Calculations on the (11-20) surface of CsNiBr3 [P63/mmc] (7.4 Å film) with PBEsol yield an ionization energy of 5.1 eV.
With r2SCAN, we obtain for Mn at the Ir position (Mn_Ir) in PdIrLa2 [Fm-3m] (1 out of 8) a substitution energy of 1.7 eV.
With r2SCAN, we obtain for Hf at the La position (Hf_La) (site 1 of 2) in Zn8Ag3La3 [C2/m] (1 out of 6) a density of states within about 0.4 eV of the Fermi level of 0.565 states/eV per atom.
With HSE06, we obtain for Pb substituting for Pt in Pt2B [P63/mmc] (1 in 16) a density of states within about 0.4 eV of the Fermi level of 0.301 states/eV per atom.
Calculations on Bi at the Te position (Bi_Te) in chalcopyrite AlAgTe2 (1 out of 16) with SCAN+rVV10 (remark: doubtful: the run may have ended in a false, metastable or unconverged electronic or spin state) yield a net spin moment of the cell of 0.005 μB and a largest spin moment on one atom of 0.001 μB.
With PET-OMat-S (machine-learned potential), we obtain for Al3In2PdY3 [P-62m] a formation energy of -0.6 eV per atom.
Calculations on Y substituting for In in hexagonal InGaO3 [P63/mmc] (1 in 6) with HSE06 yield a calculated widest gap near the Fermi level of 3.492 eV and a calculated gap between filled and empty levels of 3.492 eV. In the lab, undoped InGaO3 (β-Ga2O3 type, C2/m) shows a band gap of 3.3 eV (approximate).
Calculations on SnNbBa2O6 [Fm-3m] with PBEsol yield a formation energy of -2.6 eV per atom.
With r2SCAN+SOC, we obtain for Lu at the Sc position (Lu_Sc) in Sc2Si3 [Fdd2] (1 out of 12) a density of states within about 0.4 eV of the Fermi level of 0.356 states/eV per atom.
With PBEsol, we obtain for Sn at the Sb position (Sn_Sb) in Ca3NSb [P6_3/mmc] (1 out of 6) (remark: doubtful) a net spin moment of the cell of 0.106 μB and a largest spin moment on one atom of 0.012 μB.
Calculations on a (100) slab of CuLaO3 [P2_1/c] (12.8-Å-thick slab) with HSE06 yield a calculated smallest direct gap of 2.831 eV.
Calculations on the (100) surface of Hf2WSi2 [P4/mbm] (6.6 Å film) with r2SCAN yield a density of states within about 0.2 eV of the Fermi level of 0.850 states/eV per atom.
Calculations on Pb substituting for Ga (site 1 of 5) in In3Ga5P2As6 [P1] (1 in 10) with r2SCAN+rVV10 (remark: doubtful) yield a substitution energy of 1.6 eV.
Calculations on a (010) slab of Sc3PTe [P2_1/m] (5.8-Å-thick slab) with r2SCAN yield a mean distance to the nearest neighbour of 2.695 Å, a distance between the film's outermost nuclei of 4.097 Å and a shortest distance between two atoms of 2.564 Å.
With r2SCAN+SOC, we obtain for Al3Au7La2 [P2/m] a density of states within about 0.4 eV of the Fermi level of 0.437 states/eV per atom.
Calculations on a (110) slab of NiIr4W5 [P4/mmm] (7.7-Å-thick slab) with HSE06 (remark: doubtful: it includes the strain energy of another functional's geometry) yield a surface energy of 3.6 J/m².